| Formula | Symmetry | Case | Theory | Result |
|---|---|---|---|---|
| tetragonal ordered Mg0.5Hg0.5GeP2 | I-4 | -1.2% uniaxial strain along [001] | SevenNet-0+D3(BJ) (machine-learned potential) | strain energy 0.310 meV/atom; tension-positive uniaxial stress -0.373 GPa |
| Bi3SbSeTe5 | R3m | +1% biaxial strain in the (0001) plane | r2SCAN+D3(BJ) | strain energy 1.475 meV/atom; average of the two in-plane principal stresses (tension taken as positive) 0.709 GPa |